formula & system & method & remark & ¹⁷O quadrupolar coupling constant C_Q [MHz] \\
\hline
amorphous phase of InGaZnO4 (270 K/ps quench) & O atom (bonded to 2 In and 2 Ga; 3.20 Å from the defect) at interstitial H (charge -1; as H on metal; nearest metals In at 1.8 Å, In at 2.8 Å, Zn at 3.1 Å, Ga at 3.1 Å and Zn at 3.3 Å) & LAK on r2SCAN geometries & such values missed their lab check; a learned potential made the glass; usually not the lowest form at this charge & 3.00 \\